DFT results

Crystal & Space group & Theory & Result \\
\hline
Ti3BiN & Cmcm & r2SCAN meta-GGA & plasma energy ħω_p 3.12 eV; square root of the mean-square Fermi velocity 2.83 ×10⁵ m/s; resistivity–mean free path product (ρλ) 15.4 ×10⁻¹⁶ Ω m²; ħω_p,min 2.26 eV; maximum plasma energy ħω_p 4.19 eV; resistivity × MFP along the best axis 8.67 ×10⁻¹⁶ Ω m² \\
LaYCu2Bi4 & P4mm & r²SCAN+rVV10 & plasma energy ħω_p 5.01 eV; square root of the mean-square Fermi velocity 9.31 ×10⁵ m/s; resistivity–mean free path product (ρλ) 20.3 ×10⁻¹⁶ Ω m²; ħω_p,min 2.47 eV; maximum plasma energy ħω_p 5.88 eV; resistivity × MFP along the best axis 15.4 ×10⁻¹⁶ Ω m² \\
TiP3TeO12 & R3c & r2SCAN meta-GGA & plasma energy ħω_p 1.77 eV; square root of the mean-square Fermi velocity 4.19 ×10⁵ m/s; resistivity–mean free path product (ρλ) 69.3 ×10⁻¹⁶ Ω m²; ħω_p,min 1.74 eV; maximum plasma energy ħω_p 1.83 eV; resistivity × MFP along the best axis 66.2 ×10⁻¹⁶ Ω m² \\
CaCd4 & Immm & r2SCAN meta-GGA & plasma energy ħω_p 5.77 eV; square root of the mean-square Fermi velocity 9.25 ×10⁵ m/s; resistivity–mean free path product (ρλ) 14.3 ×10⁻¹⁶ Ω m²; ħω_p,min 4.75 eV; maximum plasma energy ħω_p 6.23 eV; resistivity × MFP along the best axis 11.7 ×10⁻¹⁶ Ω m² \\
TmAgSn & P-62m & r2SCAN meta-GGA & plasma energy ħω_p 1.73 eV; square root of the mean-square Fermi velocity 4.52 ×10⁵ m/s; resistivity–mean free path product (ρλ) 75.9 ×10⁻¹⁶ Ω m²; ħω_p,min 1.42 eV; maximum plasma energy ħω_p 2.23 eV; resistivity × MFP along the best axis 49.2 ×10⁻¹⁶ Ω m² \\
PdTi2Se6 & C2/m & r²SCAN+rVV10 & plasma energy ħω_p 2.27 eV; square root of the mean-square Fermi velocity 4.12 ×10⁵ m/s; resistivity–mean free path product (ρλ) 44.3 ×10⁻¹⁶ Ω m²; ħω_p,min 0.73 eV; maximum plasma energy ħω_p 3.76 eV; resistivity × MFP along the best axis 17.2 ×10⁻¹⁶ Ω m² \\
μ-Nb7Co6 & - & r2SCAN meta-GGA & plasma energy ħω_p 2.13 eV; square root of the mean-square Fermi velocity 1.58 ×10⁵ m/s; resistivity–mean free path product (ρλ) 18.8 ×10⁻¹⁶ Ω m²; ħω_p,min 2.01 eV; maximum plasma energy ħω_p 2.19 eV; resistivity × MFP along the best axis 17.8 ×10⁻¹⁶ Ω m² \\
SrAuAl & P213 & r2SCAN meta-GGA & plasma energy ħω_p 2.52 eV; square root of the mean-square Fermi velocity 5.32 ×10⁵ m/s; resistivity–mean free path product (ρλ) 44.0 ×10⁻¹⁶ Ω m² \\